Simulation summary

calcium platinum titanium oxide CaPt₃Ti₄O₁₂ (Im3̄) by HSE06 -> computed min. direct gap 1.94 eV, computed electronic band gap Eg with SOC included 1.78 eV, crystallographic density Dx 7.98 g/cm^3, decomposition energy ΔEd (compound minus competing phases) 135 meV/atom